{"formula": "AuCu4", "sg": "C2/m", "xc": "EV93", "electronic density of states near the Fermi level (within about 0.4 eV) [states/eV per atom]": 0.287}
{"formula": "Ti₂MnSe₆", "sg": "C2/m, no. 12", "xc": "TASK", "electronic density of states near the Fermi level (within about 0.4 eV) [states/eV per atom]": 0.235, "spin polarization around the Fermi energy [%]": 62.85, "maximum local spin moment [μ_B]": 3.666}
{"formula": "CaPdZn₂Ge", "sg": "C2, no. 5", "xc": "SOGGA", "electronic density of states near the Fermi level (within about 0.4 eV) [states/eV per atom]": 0.464}
{"formula": "Au₈CdCu₅Zn₂", "sg": "P-1, no. 2", "case": "middle one of the dopant pairs", "xc": "r²SCAN+SOC", "electronic density of states near the Fermi level (within about 0.4 eV) [states/eV per atom]": 0.295}
{"formula": "WPt₅", "sg": "R32, no. 155", "xc": "SCAN", "electronic density of states near the Fermi level (within about 0.4 eV) [states/eV per atom]": 0.843}
{"formula": "La2Y2AlGa3", "sg": "P-4m2", "xc": "hybrid DFT (HSE06)", "electronic density of states near the Fermi level (within about 0.4 eV) [states/eV per atom]": 0.331}
{"formula": "YScPt₄Al₂", "sg": "P-6m2, no. 187", "xc": "SG4", "electronic density of states near the Fermi level (within about 0.4 eV) [states/eV per atom]": 0.498}
{"formula": "L1₁-ordered PtCu", "case": "Sn incorporated on the Pt sublattice, Sn doping level: 12.5%", "xc": "r²SCAN+SOC", "electronic density of states near the Fermi level (within about 0.4 eV) [states/eV per atom]": 0.372}
{"formula": "PtCoO₂ delafossite", "xc": "N12", "electronic density of states near the Fermi level (within about 0.4 eV) [states/eV per atom]": 0.290}
{"formula": "copper germanium sulphide", "sg": "Cm, no. 8", "case": "Ru incorporated on the Ge sublattice, 1 of 5 replaced", "xc": "DFT (r2SCAN)", "electronic density of states near the Fermi level (within about 0.4 eV) [states/eV per atom]": 0.175}
{"formula": "InAlSeS", "sg": "Cm, no. 8", "xc": "MS2", "electronic density of states near the Fermi level (within about 0.4 eV) [states/eV per atom]": 0.080}
{"formula": "ScZrNi₄Al₂", "sg": "P-6m2, no. 187", "xc": "MS2", "electronic density of states near the Fermi level (within about 0.4 eV) [states/eV per atom]": 0.643}
{"formula": "NiZrGeAs", "sg": "P4/nmm, no. 129", "case": "Pt incorporated on the Ni sublattice, 1 of 8 replaced", "xc": "DFT (PBEsol)", "electronic density of states near the Fermi level (within about 0.4 eV) [states/eV per atom]": 0.589, "spin polarization around the Fermi energy [%]": -6.60, "maximum local spin moment [μ_B]": 0.162}
{"formula": "Hf4S5Se2Te", "sg": "Cm", "case": "neutral S vacancy (site 2 of 5), 24-atom cell", "xc": "DFT (LDA)", "electronic density of states near the Fermi level (within about 0.4 eV) [states/eV per atom]": 0.347}
{"formula": "La3Co2Ge4", "sg": "C2/m", "xc": "hybrid DFT (HSE06)", "electronic density of states near the Fermi level (within about 0.4 eV) [states/eV per atom]": 0.360}
{"formula": "TaNb₂WSe₈", "sg": "Pmm2, no. 25", "case": "neutral W-on-Ta antisite, periodic cell with 48 atoms", "xc": "HSE06+D3(BJ)", "electronic density of states near the Fermi level (within about 0.4 eV) [states/eV per atom]": 0.330}